Simulation summary

According to r2SCAN on r2SCAN+rVV10 geometries, a freestanding (001)-oriented brookite (Pbca) TiO2 film 6 cation layers thick (hkl in the 9.2 × 5.4 × 5.1 Å cell setting, 5 H2O/50 Å² adsorbed on each face) (remark: not checked against measurements; these methods wrongly put other TiO2 phases below rutile) has a total energy referenced to the bulk P42/mnm rutile phase and isolated H2O molecules (T = 0 K) of -144.1 meV per cation and an energy of the parent bulk crystal relative to bulk rutile (P42/mnm) of -28.7 meV per cation. At the one-shot HSE06 on r2SCAN+rVV10 orbitals and geometries level, the 4-cation-layer rutile (P42/mnm) GeO2(110) slab in vacuum (2×1 supercell, 2 H2O adsorbed on each surface per 36 Å² cell) (remark: not checked against measurements) shows a total energy referenced to the bulk P42/mnm rutile phase and isolated H2O molecules (T = 0 K) of -23.4 meV per cation.